Simulation summary

## ZrAgAl in P6̄m2, +1.5% uniaxial strain along [0001], other dimensions held
r²SCAN results
lowest optical-branch frequency at the BZ center (negative for an imaginary mode): 106.8 1/cm

## CsKH₂I₄ in I422
r²SCAN results
lowest optical-branch frequency at the BZ center (negative for an imaginary mode): 18.85 1/cm
one-third of the trace of the high-frequency dielectric tensor: 3.158
static refractive index n(0) averaged over directions: 1.777
extraordinary minus ordinary refractive index: -0.238

## Fr₂KBiH₂F₄ in I4/mmm
r²SCAN results
lowest optical-branch frequency at the BZ center (negative for an imaginary mode): -31.03 1/cm
one-third of the trace of the high-frequency dielectric tensor: 2.886
static refractive index n(0) averaged over directions: 1.699
extraordinary minus ordinary refractive index: 0.188

## Hg₅STe₄ in Imm2
PET-OMAD-S (machine-learned potential) results
lowest optical-branch frequency at the BZ center (negative for an imaginary mode): 13.02 1/cm

## WSnS₂Se₂ in P6̄m2
rVV10 results
lowest optical-branch frequency at the BZ center (negative for an imaginary mode): 10.05 1/cm

## RbHSe in P21/m
PET-OMAD-S (machine-learned potential) results
lowest optical-branch frequency at the BZ center (negative for an imaginary mode): 17.50 1/cm

## wolframite InTaO4 in P2/c
r²SCAN results
lowest optical-branch frequency at the BZ center (negative for an imaginary mode): 108.3 1/cm
one-third of the trace of the high-frequency dielectric tensor: 4.494
static refractive index n(0) averaged over directions: 2.120

## AgLi₂AsS₄ in I4̄2m
r²SCAN results
lowest optical-branch frequency at the BZ center (negative for an imaginary mode): 51.45 1/cm
one-third of the trace of the high-frequency dielectric tensor: 5.342
direction-averaged lattice contribution to the thermal conductivity at 300 K: 1.659 W/m-K
in-plane (⊥ c) lattice thermal conductivity at 300 K: 1.767 W/m-K
average lattice thermal conductivity of the isotopically pure crystal at 300 K: 1.668 W/m-K
static refractive index n(0) averaged over directions: 2.311

## CuNi2Co3 in P4/mmm
HSE results
lowest optical-branch frequency at the BZ center (negative for an imaginary mode): 84.91 1/cm

## NbS2 in R-3m, at 1.5 GPa
GFN1-xTB (tight binding) results
lowest optical-branch frequency at the BZ center (negative for an imaginary mode): 168.2 1/cm

## CsNa2Bi in Pmmn, at 6 GPa
r²SCAN results
remark: doubtful: the result may have an error that comes from the set-up or the analysis
lowest optical-branch frequency at the BZ center (negative for an imaginary mode): 82.56 1/cm

## H₅NBr₂ in Imm2, at 2 GPa
LDA results
lowest optical-branch frequency at the BZ center (negative for an imaginary mode): 75.16 1/cm